Simulation summary

Within DFT (PBEsol), monoclinic Os₄Cd₃Si₃ [C2/m, no. 12] is found to have an E_f of 0.1 eV/atom. tetragonal Pd₈PI [P4̄, no. 81] was studied in DFT (r2SCAN) (remark: doubtful: it includes the strain energy of another functional's geometry), where its E_f equals -0.2 eV/atom.